First-principles data

Within r²SCAN+U shifted to the HSE06 gap, Am3Mn2Sb3O14 (R-3m) is found to have a calculated absorption threshold measured from the band-gap energy of 0.03 eV, a direct absorption edge (α = 10 μm⁻¹) of 2.73 eV, a direct-transition absorption coefficient α(589 nm) of 0.00 per μm and an ideal solar cell efficiency for a 0.5 μm thick absorber with direct absorption only of 17.4 %.

Within r2SCAN meta-GGA, In4Rh5Ta (P4/mmm) is found to have a number of electrons in occupied 5p states per In atom of 2.0 and a barycentre of the filled part of the In 5p band referenced to the Fermi energy of -4.17 eV.